DFT results

With r2SCAN+rVV10 with HSE06 band edges, we obtain for a Ta(100) contact to tetragonal ZrO$_2$(001) (remark: this method failed a lab check: a barrier's change between two metals on one substrate) an n-SBH of 1.27 eV and a p-SBH of 4.42 eV.
Calculations on a RuAl(100) contact to Te$_4$O$_9$(0001) with r2SCAN+rVV10 with HSE06 band edges (remark: this method failed a lab check: a barrier's change between two metals on one substrate) yield an n-SBH of 1.53 eV and a p-SBH of 2.09 eV.
Calculations on an Ir$_2$Si(100) contact to Ba$_2$PbO$_4$(112) with r2SCAN+rVV10 with HSE06 band edges (remark: this method failed a lab check: a barrier's change between two metals on one substrate) yield an n-SBH of 0.00847 eV and a p-SBH of 2.40 eV.
Calculations on a ScPt$_3$(100) contact to cubic C(100) with r2SCAN+rVV10 with HSE06 band edges (remark: this method failed a lab check: a barrier's change between two metals on one substrate) yield an n-SBH of 4.33 eV and a p-SBH of 0.974 eV.
With r2SCAN+rVV10 with HSE06 band edges, we obtain for the Au(110)–ML MoSSe (S side down) interface (remark: this method failed a lab check: a barrier's change between two contacts, against spectra) an n-SBH of 0.358 eV and a p-SBH of 1.59 eV.
With r2SCAN+rVV10 with HSE06 band edges, we obtain for a PtGe$_2$(010) contact to LaCuO$_2$(01-12) (remark: this method failed a lab check: a barrier's change between two metals on one substrate) an n-SBH of 1.29 eV and a p-SBH of 2.53 eV.
Calculations on a film of W on InP(100) with r2SCAN with HSE06 band edges (remark: this method failed a lab check: a barrier's change between two contacts on one III–V crystal; this method failed a lab check: a barrier's change between two nitrides or other such compounds on Si or Ge) yield an n-SBH of 0.314 eV and a p-SBH of 1.02 eV.
Calculations on a TaO$_2$(100) contact to CuInS$_2$(103) with r2SCAN+rVV10 with HSE06 band edges (remark: this method failed a lab check: a barrier's change between two metals on one substrate) yield an n-SBH of 0.194 eV and a p-SBH of 0.994 eV.
With r2SCAN+rVV10 with HSE06 band edges, we obtain for a TiAl(101) contact to hexagonal BN(0001) (remark: this method failed a lab check: a barrier's change between two metals on one substrate) an n-SBH of 2.90 eV and a p-SBH of 2.62 eV.
With r2SCAN+rVV10 with HSE06 band edges, we obtain for a HfTe$_3$(10-1) contact to AgAlTe$_2$(101) (remark: this method failed a lab check: a barrier's change between two metals on one substrate) an n-SBH of 1.49 eV and a p-SBH of 0.468 eV.
Calculations on Fm-3m Au(110) on Cmm2 V2MoO8(010) with r2SCAN+rVV10 with HSE06 band edges (remark: this method failed a lab check: a barrier's change between two metals on one substrate) yield an n-SBH of -0.0136 eV and a p-SBH of 1.96 eV.
With r2SCAN+rVV10 with HSE06 band edges, we obtain for a LaZn$_5$(0001) contact to KAs(001) (remark: this method failed a lab check: a barrier's change between two metals on one substrate) an n-SBH of 0.546 eV and a p-SBH of 0.800 eV.